Simulation summary

Crystal	Symmetry	Case	Method	Remark	Isotropic hyperfine constant a_iso of vanadium-51 [MHz]	Dipolar ⁵¹V hyperfine coupling T (A∥ = a_iso + 2T) [MHz]
monoclinic zirconium oxide	P2_1/c	vanadium incorporated on the Zr sublattice, charge 0, spin 1/2, about C1 symmetry, nucleus: V with 6 O at 1.76 to 2.35 Å, part of the defect and with the most spin	DD-PBE0 on HSE06 geometries	transition-metal guests' couplings missed their lab check; the orbital term is left out, and may be large	-125	-108
4H-carborundum	P6_3mc	vanadium incorporated on the Si sublattice paired with S incorporated on the C sublattice, 4H polytype, charge 0, spin 3/2, on the quasi-cubic site of C and the quasi-cubic site of Si, about Cs symmetry, nucleus: V with 4 C at 2.02 to 2.49 Å and 1 S at 2.30 Å, part of the defect and with the most spin	PBEsol on HSE06 geometries	transition-metal guests' couplings missed their lab check; the orbital term is left out, and may be large	-61.1	-8.12
bixbyite yttrium(III) oxide	-	vanadium incorporated on the Y sublattice, charge -1, spin 3/2, on the Y site with 6 O at a mean 2.28 Å, about S6 symmetry, nucleus: V with 6 O at 2.27 Å, part of the defect and with the most spin	PBEsol on HSE06 geometries	transition-metal guests' couplings missed their lab check; the orbital term is left out, and may be large	-97.7	7.35